{"compound": "amorphous In-Ga-Zn oxide (In:Ga:Zn = 4:2:3)", "system": "O atom (bonded to 1 In, 1 Ga and 1 Zn; 3.80 Å from the defect) at interstitial H (charge -1; as H on metal; nearest metals In at 2.0 Å, In at 2.0 Å, In at 2.3 Å, Zn at 3.0 Å and Zn at 3.0 Å)", "method": "LAK on r²SCAN geometries", "remark": "such values missed their lab check; a learned potential made the glass; usually not the lowest form at this charge; includes a lasting rearrangement of the glass", "quadrupole coupling C_Q of ¹⁷O [MHz]": 4.18}
{"compound": "amorphous In-Zn mixed oxide with a molar In-to-Zn ratio of 1:2", "system": "O atom (bonded to 3 In and 1 Zn; 3.12 Å from the defect) at an O vacancy holding one H (charge +1; as H on metal; the missing O was bonded to 2 In and 2 Zn; nearest metals Zn at 1.9 Å, In at 2.1 Å, In at 2.3 Å, Zn at 2.9 Å and Zn at 3.5 Å)", "method": "HSE06 on r²SCAN geometries", "remark": "such values missed their lab check; a learned potential made the glass", "quadrupole coupling C_Q of ¹⁷O [MHz]": 2.25}